Computed values

Calculations on BiAu3I6 (#146) with r2SCAN+rVV10 yield an energy of formation of -0.2 eV/atom.
Calculations on CsMgF3 (Pm-3m) with DFT-HSE06 yield an energy of formation of -3.3 eV/atom.
With DFT-r2SCAN, we obtain for KBaLaVO5 (P4/n) an energy of formation of -2.9 eV/atom.
With DFT-PBE, we obtain for TlInTe2 (#131) an energy of formation of -0.3 eV/atom.
Calculations on ScVN2 (#194) with DFT-r2SCAN yield an energy of formation of -1.7 eV/atom.
With DFT-r2SCAN, we obtain for Pa2Mo2O11 (#35) an energy of formation of -2.8 eV/atom.
Calculations on SmRu3B2 (P6/mmm) with DFT-PBE yield an energy of formation of -0.4 eV/atom.
With DFT-r2SCAN, we obtain for Ti6Co8Ni8Si7 (#225) an energy of formation of -0.6 eV/atom.